Crystal  Space group  Functional  Remark  Energy relative to the composition-weighted average of ZrTa3Si4Te4 and ZrTa3Ge4Te4 in their I4mm forms [meV per atom]
orthorhombic Ta3ZrSi2Ge2Te4  Fmm2  HSE12s  doubtful: it includes the strain energy of another functional's geometry  4.547